LiRu2Os3B9 (P-62m) | r²SCAN, with independent particles | 248 nm k value of the film: 2.54 | n_film(248 nm): 2.35
YNi2CuZn2 (Cmmm) | PBEsol | volume: 14.4 Å3/atom
chalcopyrite ZnSiSb2, temperature: 300, mass of: Zn, mass: 200.0 | Boltzmann equation in r²SCAN, with Zn's mass set to 200 | coherence fraction κC/(κP + κC) at 300 K from r2SCAN BTE calculations with one element's mass modified: 0.93 % | four-phonon contribution to the total scattering rate of heat-carrying phonons at 300 K with one element's mass modified (BTE, r2SCAN): 9.3 % | phonon mean free path at 50% cumulative lattice thermal conductivity at 300 K (BTE, r2SCAN, one element's mass changed): 356.0 nm | lattice thermal conductivity along the a axis at 300 K from the Boltzmann transport equation in r2SCAN with the atomic mass of one element changed: 7.76 W/m-K | r2SCAN lattice thermal conductivity κ_lat in the b direction at 300 K from the Boltzmann transport equation with one element's mass altered: 7.76 W/m-K | c-axis lattice thermal conductivity at 300 K from the Boltzmann transport equation in r2SCAN with the atomic mass of one element altered: 7.82 W/m-K
Sr3TiV2O9 (P-3m1) | r2SCAN (remark: the magnetic order is undecided) | magnetic moment: 0.00 μ_B/atom
SrCuSb (P63/mmc) | r²SCAN+rVV10 | density ρ: 5.88 g cm⁻³ | energy above the convex hull of competing phases: -56 meV/atom | cohesive energy: 3.79 eV per atom
HfSnO4 (Cmmm), temperature: 300 | r2SCAN | lattice thermal conductivity along the most conductive direction at 300 K (BTE, r2SCAN): 46.78 W/m-K | isotropic average of the lattice thermal conductivity tensor at 300 K without isotopic disorder (phonon Boltzmann equation, r2SCAN meta-GGA): 33.47 W/m-K | r2SCAN BTE 4ph share of heat-carrying phonon scattering at T = 300 K: 3.5 % | Λ50 at 300 K (phonon BTE, r2SCAN): 76.3 nm | lattice thermal conductivity along the a axis at 300 K from the Boltzmann transport equation with r2SCAN: 26.96 W/m-K | BTE-calculated b-direction phonon thermal conductivity κph at 300 K in r2SCAN: 24.83 W/m-K
RhPTe (P213), temperature: 600, bands: hse06, carriers: electrons, doping: 21 | strained cells' stresses (r²SCAN) | longitudinal modulus used as AMSET input: 267 GPa
NiMnAl2O6 (R3) | r²SCAN+U | volume: 9.0 Å3/atom